First-principles data

According to AM05, monoclinic NaLiZnSe2 (C2/m, monoclinic) has an average electron effective mass of 0.19 m₀.
At the PBEsol level, orthorhombic Ca3Mg5C16 (Fmmm, orthorhombic) shows an average electron effective mass of 0.46 m₀.
At the mTASK level, a 2D sheet of trigonal ZrSn2S6 (P-31m, trigonal) (3-layer stack) shows an average electron effective mass of 0.43 m₀.
According to r2SCAN, CsPbIBr2 (Cmc21) has an average electron effective mass of 0.57 m₀.
At the HSE06 level, Hf2SnGeO8 (I-4m2) shows an average electron effective mass of 0.45 m₀.
According to r2SCAN+D3(BJ), monoclinic ordered Si0.25Ge0.75S (C2, monoclinic) has an average electron effective mass of 0.18 m₀.
At the HSE06+D3 level, triclinic BSeS (P-1, triclinic) (remark: doubtful) shows an average electron effective mass of 2.01 m₀.
At the r2SCAN level, tetragonal Ta2NbSe12I (P-421c, tetragonal) shows an average electron effective mass of 0.65 m₀.
At the r2SCAN level, rhombohedral KLi2As (R-3m, rhombohedral) shows an average electron effective mass of 0.23 m₀.
At the rVV10 level, monoclinic BiSbSSe2 (Pm, monoclinic) (remark: doubtful: the gap is so narrow that the bands may be inverted) shows an average electron effective mass of 0.20 m₀.
According to r2SCAN+D4, monoclinic MgCd2Cl6 (C2/m, monoclinic) has an average electron effective mass of 0.45 m₀.
According to r2SCAN, tetragonal HgP2 (P43212, tetragonal) has an average electron effective mass of 0.20 m₀.